Simulation summary

Q: What does HSE06 give for Mg4Ca2TeS5 [C2/m, monoclinic]?
A: The theoretical bandgap energy is 2.51 eV.

Q: What does r2SCAN give for InYS3 [R3c, rhombohedral]?
A: The static dielectric constant is 18.0.

Task: estimate the DD-RSH-CAM result for Li2TeF6 [P-31m, trigonal].
Answer: theoretical direct band gap 7.915 eV

Task: estimate the optB86b-vdW result for FeB-type TiSi [Pnma] (-0.5% biaxial strain in the (001) plane).
Answer: density of states within about 0.2 eV of the Fermi energy 0.309 states/eV per atom, E_strain 0.783 meV/atom and mean biaxial stress (tension positive) -1.639 GPa